DFT results

Q: What does HSE06 on r2SCAN+rVV10 geometries give for polar orthorhombic (Pca21) Hf0.75Zr0.25O2 with uncompensated vacancies on 4.69% of the O sites (stress-free, one quasi-random Hf24Zr8O61 cell, uniform polarization reversal with oxygen crossing the cation planes, through Pbcm)?
A: The calculated E_gap (at the transition state) is 2.19 eV.

Task: estimate the LAK on r2SCAN geometries result for an O atom (bonded to 1 In, 1 Ga and 1 Zn; 3.28 Å from the defect) at an O vacancy holding one H (charge +1; as H on metal; the missing O was bonded to 1 In, 2 Ga and 1 Zn; nearest metals Ga at 1.9 Å, Zn at 2.1 Å, In at 2.3 Å, Ga at 2.5 Å and Ga at 2.9 Å) in InGaZnO4 in the amorphous phase (remark: such values missed their lab check; a learned potential made the glass; the sign means little, as η is near 1).
Answer: nuclear quadrupole coupling constant C_Q of ¹⁷O -4.30 MHz

Task: estimate the r²SCAN result for a Ga atom (neighbours O at 1.86, 1.93, 1.98 and 1.99 Å; nearest metal Ga at 2.83 Å; 1.75 Å from the defect) with the most spin in its sphere at an O vacancy (charge +1; the missing O was bonded to 1 Ga and 2 Zn; nearest metals Ga at 1.8 Å, Zn at 2.1 Å, Zn at 2.3 Å, Zn at 3.2 Å and Ga at 3.4 Å) in a-GaZnO (Ga:Zn = 1:2) (remark: not checked against measurements; a learned potential made the glass; it may ionize in a larger cell; this method's Ga and In couplings were 30 to 70% too small in two measured radicals; the isotropic part lacks core polarization; this form is never the stable one in HSE06).
Answer: ⁶⁹Ga isotropic hyperfine coupling constant 1525 MHz, ⁶⁹Ga principal hyperfine coupling (smallest in magnitude) 1488 MHz, gallium-69 principal hyperfine parameter A of intermediate magnitude 1489 MHz and ⁶⁹Ga hyperfine tensor eigenvalue of greatest magnitude 1597 MHz

Task: estimate the RPBE//rev-vdW-DF2 result for AlH3(N(CH3)3) adsorbed on the Co (0001) facet (remark: the same calculation in rev-vdW-DF2 missed its lab check on binding energies).
Answer: Gibbs adsorption energy within the harmonic approximation at 200 °C and 10 Pa -0.39 eV, Gibbs adsorption energy within the harmonic approximation at 300 °C and 10 Pa -0.13 eV and Gibbs adsorption energy within the harmonic approximation at 400 °C and 10 Pa 0.13 eV

Task: estimate the r²SCAN result for a Zn atom (bonded to 4 O; 3.93 Å from the defect) at interstitial H (charge -1; as H on metal; nearest metals Zn at 1.6 Å, Zn at 1.9 Å, In at 2.9 Å, Zn at 3.0 Å and Zn at 3.0 Å) in a-InZnO (In:Zn = 1:3) (remark: such values missed their lab check; a learned potential made the glass; usually not the lowest form at this charge; the sign means little, as η is near 1).
Answer: ⁶⁷Zn C_Q 21.7 MHz and EFG asymmetry parameter η 0.95

Task: estimate the RPBE-D3//r2SCAN+rVV10 result for SF4 adsorbed on α-cristobalite SiO2(101) with 2.4 OSiMe3 and 2.4 OH per nm² (coverage 0.61 per nm², intact) (remark: not checked against measurements; distant slab atoms move, so it may depend on the cell's size; one of several forms of this termination; at best metastable, as a reacted form is lower in r2SCAN+rVV10).
Answer: binding energy to the surface (negative if bound) -0.23 eV

Task: estimate the LDA result for La-doped wurtzite Al0.75Sc0.25N with La on 8.33% of cation sites ((0001) film at +3% biaxial strain, one quasi-random Al32Sc12La4N48 cell, uniform polarization reversal through the layered hexagonal structure) (remark: the same calculation in r2SCAN+rVV10 missed its lab check; real films switch at far lower fields).
Answer: intrinsic coercive field from the maximum slope of the switching path, forward 15.0 MV/cm and ideal coercive field from the steepest point of the switching energy profile, backward 13.1 MV/cm

Q: What does GGA-PBEsol give for the open step along [11-2] on the N-ended (111) surface of TiN in Fm-3m (unreconstructed, one layer high, from the vicinal (375) surface with terraces 7.4 Å wide, lowest-energy edge termination in PBEsol at midway chemical potentials, whose least coordinated atom is N with 3 neighbours, with 1 fewer N atom per period than the crystal and its terraces would have) (remark: the same calculation in r2SCAN+rVV10 missed its lab check; the unreconstructed terrace may be unstable against steps)?
A: The step energy per repeat unit at the midpoint of the pure-element chemical potential limits is -1646 meV, the E_step per unit length (μ midway between the pure-element limits) is -319.3 meV/Å, the step formation energy per period in the Ti-rich limit (μ_Ti of pure Ti) is -3590 meV and the step formation energy per period in the N-rich limit (μ_N of pure N) is 297 meV.

Q: What does transition-state theory on optB88-vdW//r2SCAN+rVV10 give for the reaction CoCp2 → Co(C5H5)* + C5H5* (CoCp2 = bis(cyclopentadienyl)cobalt) on pristine Cu(111) (0.88 nm² cell, gas at 10 Pa) (remark: r2SCAN+rVV10 missed its lab check on sticking probabilities; a higher saddle may lie on the way; an unconfirmed saddle; crowded by its periodic images; the product can fall back, so it assumes a further step that takes 1 s; with estimated vibrations)?
A: The log10 of net reaction events per site per second at 150 °C, disregarding competing reactions is -7.3, the log10 of net reaction events per site per second at 250 °C, disregarding competing reactions is -5.8, the log10 of net reaction events per site per second at 350 °C, disregarding competing reactions is -5.3 and the log10 of net reaction events per site per second at 450 °C, disregarding competing reactions is -6.4.

Task: estimate the HSE06-D3(BJ)//r2SCAN+rVV10 result for the etch step (*Si)2(*SiCl)Si• + CH3Cl(g) → (*Si)2(*SiCl)SiCl + CH3(g) (the dangling bond taking Cl from CH3Cl) on Si(100) 2×1 with both atoms of every dimer bearing one Cl (1.18 nm² cell) (remark: this method missed its lab check on barriers; semilocal DFT tends to lower or remove radicals' barriers).
Answer: activation energy E_a, referenced to the adsorbed state 0.39 eV, saddle-point energy relative to the separated reactants 0.08 eV, reverse barrier from the adsorbed products 0.63 eV and effective activation energy E_a,eff (largest uphill climb from any state to a later one, desorption included) 0.39 eV

Q: What does LAK on r2SCAN geometries give for an O atom (bonded to 3 In and 1 Zn; 3.20 Å from the defect) at an O vacancy holding one H (charge -1; as H on metal; the missing O was bonded to 3 In; nearest metals In at 1.5 Å, In at 2.1 Å, In at 2.4 Å, Zn at 2.4 Å and In at 3.6 Å) in amorphous In-Zn oxide (In:Zn = 2:1) (remark: such values missed their lab check; a learned potential made the glass; it may ionize in a larger cell; metals trap two of the electrons, and in HSE06 such forms are almost never as stable as charge +1; includes a lasting rearrangement of the glass)?
A: The nuclear quadrupole coupling constant C_Q of ¹⁷O is -3.25 MHz.

Task: estimate the r2SCAN+rVV10 result for a lone cobalt adatom on the bare (-111) facet of monoclinic-phase HfO2 (unreacted with the surface) (remark: this method missed its lab check; rests on an intact structure that is metastable against reacting with the surface).
Answer: adatom adsorption energy vs. free atom, sign chosen so that positive means bound 2.08 eV

Task: estimate the ωB97M-V/SMD//B3LYP-D4 with 12 explicit outer waters result for the formation of the neutral aqueous complex [CuF2(H2O)4] from [CuF(H2O)5]⁺ and F⁻ with release of H2O (remark: this method missed its lab check; the method's mean absolute error on like measurements is 1.8 log units; a structure keeps a stray imaginary mode).
Answer: decadic logarithm of the complexation constant at 25 °C -1.0 and ΔG° of reaction at 25 °C 5.5 kJ/mol

Task: estimate the rev-vdW-DF2 result for Ga substitutional at the S site of freestanding single-layer 2H-MoS2.
Answer: q at E_F = E_VBM + E_g/2 0.00 e

Q: What does ωB97X-D3(BJ) give for the transition state of the gas-phase reaction Al(CH3CH(CH3)O)(CH3)2 + SiH3OSiOSiH3 → Al(Si(CH3)(OSiH3)2)(CH3CH(CH3)O)(CH3) (singlet path; second reactant: a molecular model of a twofold Si, which is a silylene; surface modeled: silica)?
A: The magnitude of the imaginary vibrational frequency is 171 1/cm and the Hirshfeld group charge Q of the atoms originating from the first reactant is -0.06 e.

Q: What does RPBE//rev-vdW-DF2 give for the reaction Cu(iPr-amd)* → Cu* + iPr-amd* on Al-terminated θ-CuAl2(001) (iPr-amd: N,N'-diisopropylacetamidinate) (remark: the saddle has no imaginary mode on a rigid slab)?
A: The energy barrier for the surface reaction from the adsorbed initial state is 0.77 eV and the TS energy vs. gas-phase reactant is -2.10 eV.

Task: estimate the optB88-vdW//rev-vdW-DF2 result for surface-bound CH3O on the (10-11) facet of ruthenium (0.93 nm² cell).
Answer: average formation energy per adsorbate at a coverage of 9.7 nm⁻², relative to gas-phase CH4, H2O and H2 0.50 eV and average formation energy per adsorbate at a coverage of 10.8 nm⁻², relative to gas-phase CH4, H2O and H2 0.78 eV

Task: estimate the scalar-relativistic ωB97M-V result for an isolated pair of neutral Ni and Zn atoms (lowest electronic state found, relative to the separate atoms) (remark: not checked against measurements).
Answer: interaction potential at an internuclear distance of 1.2 Å 35.42 eV, interaction potential at an internuclear distance of 1.3 Å 22.15 eV, interaction potential at an internuclear distance of 1.4 Å 13.73 eV, interaction potential at an internuclear distance of 1.5 Å 8.485 eV, interaction potential at an internuclear distance of 1.6 Å 5.207 eV and interaction potential at an internuclear distance of 1.8 Å 1.719 eV

Q: What does r²SCAN give for an O atom (bonded to 4 Ga; 3.23 Å from the defect) at an O vacancy (charge 0; the missing O was bonded to 3 Ga; nearest metals Ga at 1.5 Å, Ga at 1.7 Å, Ga at 2.3 Å, Ga at 3.1 Å and Zn at 3.1 Å) in non-crystalline In–Ga–Zn oxide with [In]:[Ga]:[Zn] = 1:4:1 (remark: not checked against measurements; a learned potential made the glass; with the core hole its sign may differ)?
A: The O 1s XPS binding energy shift (initial-state approximation) referenced to the mean of all O sites in the defect-free film is 0.09 eV and the defect-induced initial-state shift in the O 1s binding energy of the same atom is -0.03 eV.

Q: What does PBEsol on r2SCAN geometries give for Pd_Ta in a-TaN (mean over sites) (remark: not checked against measurements; a learned potential made the glass; some hops differ from the host atom's; only 2 sites gave a value; sites were chosen for an easy hop of the host's atom)?
A: The attractive interaction energy with a neighbouring Ta vacancy (negative if repulsive) is 0.10 eV.

Q: What does r2SCAN+rVV10 give for Sc-doped wurtzite GaN with Sc on 33.3% of cation sites ((0001) film at +1% biaxial strain, one quasi-random Ga32Sc16N48 cell) (remark: this method missed its lab check)?
A: The ε_∞ perpendicular to c is 5.80 and the high-frequency dielectric constant parallel to the c axis is 5.96.

Task: estimate the HSE result for a Co-on-Ge substitution in zinc blende GeSi in F-43m (remark: this method missed its lab check on levels).
Answer: emission FWHM at 300 K for hole capture in charge state -1 0.22 eV

Q: What does r2SCAN+rVV10//rev-vdW-DF2 give for the decomposition of SiH2Cl2* to SiHCl2* + H* over silicon-terminated C54 TiSi2(111) with additional preadsorbed silicon (8.8 atoms/nm²) (1.36 nm² cell) (remark: not checked against measurements)?
A: The energy of reaction with all species adsorbed separately is -0.71 eV.

Q: What does r2SCAN+rVV10//rev-vdW-DF2 give for the reaction CH3C(CH)CH* → CH3CCH* + CH* on Si-terminated Mo3Si(110) (remark: the same calculation in rev-vdW-DF2 missed its lab check)?
A: The energy barrier for the surface reaction from the adsorbed initial state is 1.17 eV.